| compound | symmetry | system | functional | remark | result |
|---|---|---|---|---|---|
| Ca2IrInN | P4/mmm | Al substituting for In, 1 in 6 | rev-vdW-DF2 | - | density of states within about 0.4 eV of the Fermi level 0.455 states/eV per atom |
| monoclinic WVTiSi6 | P2 | - | r2SCAN+SOC | - | density of states within about 0.4 eV of the Fermi level 0.348 states/eV per atom |
| monoclinic Al3Cu7Ca2 | P2/m | Hg_Al (next to 2 Al and 6 Cu), 1/6 substitution | HSE06 | - | density of states within about 0.4 eV of the Fermi level 0.353 states/eV per atom |
| orthorhombic PtYMg5 | Cmcm | Ca_Mg (10-fold site), 1/30 substitution | PBEsol | - | density of states within about 0.4 eV of the Fermi level 0.496 states/eV per atom |
| WMo6 | I4/mmm | Nb substituting for Mo (site 3 of 3), 3.33% Nb | HSE06 | - | density of states within about 0.4 eV of the Fermi level 0.428 states/eV per atom |
| Ti3VC2 | P63/mmc | Mn substituting for V, 1 in 8 | PBEsol | doubtful: the cells may differ in a second way, such as a distortion that only some of them made, so their differences needn't come from the stated change | density of states within about 0.4 eV of the Fermi level 0.682 states/eV per atom |
| hexagonal Ga3PdNi2Mg3 | P-6 | - | WC | - | density of states within about 0.4 eV of the Fermi level 0.446 states/eV per atom |
| orthorhombic Ni2KSb2P2 | Immm | Al_Ni, 12.5% Al substitution | r²SCAN | - | density of states within about 0.4 eV of the Fermi level 0.360 states/eV per atom |
| monoclinic VW3S7Se | Pm | neutral Vac_S (site 3 of 7), 24-site supercell | HSE06+D3(BJ) | - | density of states within about 0.4 eV of the Fermi level 0.085 states/eV per atom; spin polarisation near the Fermi level -51.41 %; net spin moment of the cell 1.987 μB; largest spin moment on one atom 1.216 μB |
| hexagonal Co3Ru7 | P-6m2 | Ga_Co (site 2 of 2), 11.1% Ga substitution | vdW-DF2 | - | density of states within about 0.4 eV of the Fermi level 1.081 states/eV per atom; spin polarisation near the Fermi level -6.62 %; net spin moment of the cell 8.233 μB; largest spin moment on one atom 1.091 μB |
| δ′-NbN | P6_3/mmc | La_Nb, 1/18 substitution | r2SCAN+rVV10 | - | density of states within about 0.4 eV of the Fermi level 0.259 states/eV per atom |
| trigonal Sn2HfSc3C2 | P3m1 | neutral V_C (next to 3 Hf and 3 Sc), 32-site supercell | PBEsol | - | density of states within about 0.4 eV of the Fermi level 0.402 states/eV per atom |
| hexagonal Ni6MoHf | P-6m2 | Mn_Ni (site 1 of 2), 1/18 substitution | PBEsol | - | density of states within about 0.4 eV of the Fermi level 0.770 states/eV per atom |
| hexagonal NbHfN2 | P-6m2 | Ta_Nb (site 1 of 2), 1/12 substitution | HSE06 | - | density of states within about 0.4 eV of the Fermi level 0.231 states/eV per atom |
| orthorhombic NbZrB2 | Amm2 | neutral Nb_Zr, 28-site supercell | r2SCAN+D3(BJ)-ATM | - | density of states within about 0.4 eV of the Fermi level 0.340 states/eV per atom |
| 1T-PdSe2 | - | - | HSE03 | - | density of states within about 0.4 eV of the Fermi level 0.315 states/eV per atom |